- trigonal RuNiSbO6 [P-31c]: r2SCAN+U unsigned quadrupole coupling constant (QCC) of Ru 22.0 MHz, Ru NQR frequency ν_NQR (highest line) 6.59 MHz, zz component of the Sb electric-field-gradient tensor in its principal axis system 5.52 ×10²¹ V/m², EFG asymmetry (Sb) 0.24, unsigned quadrupole coupling constant (QCC) of Sb 72.5 MHz, Sb NQR frequency ν_NQR (highest line) 21.5 MHz